First-principles data

Formula  Space group  Theory  Number of 4p electrons per gallium atom in filled states  Band center ε_4p − EF of occupied Ga states [eV]
TiCuGa  Immm  DFT (r2SCAN)  2.7  -3.25